H3PO4 attack on GeH(GeH3)2–OH (molecular model of germanium) in water with cleavage of the Ge–O bond, associative pathway, 3 additional explicit waters, etchant concentration 1 mol/L / ωB97M-V/SMD//B3LYP-D4 (remark: this method missed its lab check) / electronic energy ΔE of the prereaction complex referenced to the free reactants: -50.3 kJ/mol / E_el(adduct intermediate) − E_el(separated reactants): -48.3 kJ/mol / electronic energy of the post-reaction complex with respect to the separated reactants: -72.9 kJ/mol
low-density amorphous InGaZnO4 (4.75 g/cm³), O atom (neighbours Ga at 1.92 Å (which has 4 O), In at 2.16 Å (5 O), In at 2.26 Å (5 O), In at 2.49 Å (5 O); 2.73 Å from the defect) at an O vacancy holding one H (charge +1; as H on metal; the missing O was bonded to 2 In, 1 Ga and 1 Zn; nearest metals Ga at 2.0 Å, In at 2.0 Å, In at 2.5 Å, Zn at 2.8 Å and Zn at 3.5 Å) / LAK on r2SCAN geometries (remark: such values missed their lab check; a learned potential made the glass) / oxygen-17 quadrupolar coupling C_Q: 2.30 MHz / quadrupolar asymmetry parameter η_Q: 0.71
O-covered Re(0001) (8.6 O atoms per nm² on the terrace), etch step *ReO + *O → ReO2(g) (the Re is an adatom, and takes O from the terrace), A = 1.05 nm² per surface cell / r2SCAN+rVV10 (remark: not checked against measurements; a structure isn't fully relaxed) / reaction energy to the adsorbed products, before desorption: 0.44 eV
an O vacancy near the interface of amorphous HfO2 on amorphous InGaZn4O7, 5.4 Å into the amorphous HfO2 from interface 1, at a site bonded to 3 Hf / TASK (remark: one site in one model; one charge is only metastable; the glass itself may hold the carrier; the same calculation in HSE06 missed its lab check) / defect level (+1/0) above E_V of a-InGaZn4O7: 3.04 eV
elemental silicon, C_Si-Pt_Si associate, charge -1, spin 1/2, about Cs symmetry, nucleus: Si with 4 Si at 2.35 to 2.37 Å, 3.8 Å from the atom with the most spin, mean of 2 alike / HSE06 (remark: the isotropic part lacks core polarization) / ²⁹Si A-tensor principal component of least magnitude: -34.8 MHz / ²⁹Si principal hyperfine coupling constant (intermediate in magnitude): -36.4 MHz / largest-magnitude principal component of A(²⁹Si): -46.8 MHz
free-standing wz-GaN(0001) (bulk space group P6_3mc, thickness of 2 cation layers), OH⁻/H⁺ adsorbed on the positive/negative polar surface, 3 of each per 2×2 supercell of area 35 Å² / HSE06 on r2SCAN+rVV10 geometries (remark: not checked against measurements) / E_surf (mean of both faces, relative to the crystal and free H2O at 0 K): 0.2 J/m^2 / energy relative to bulk wurtzite (P63mc) and isolated H2O at 0 K: 112.0 meV per cation
Sb single atom on pristine 1T-phase TiS2 monolayer, free-standing, at the transition state for crossing the sheet / r2SCAN+rVV10 (remark: the spin state depends on the k-mesh) / Sb magnetic moment (Hirshfeld): 0.00 μ_B / net spin moment: 0 μ_B
gas-phase reaction AlH3(SMe2) → AlH3 + Me2S / a collision-limit estimate on PBE0-D3(BJ) (remark: not checked against measurements) / upper bound on log10(k∞/s⁻¹) at 200 °C: 6.2 / upper bound on log10(k∞/s⁻¹) at 300 °C: 8.0 / upper bound on log10(k∞/s⁻¹) at 400 °C: 9.2